DFT results

C on Zn's site in zinc-blende ZnSe (F-43m) was studied in DD-RSH-CAM, where its r_min(C–Se), charge state q = -1 equals 1.73 angstrom, its distance of the C atom from the lattice site, charge -1 equals 2.78 angstrom and its distance of the C atom from the lattice site, charge -2 equals 2.84 angstrom.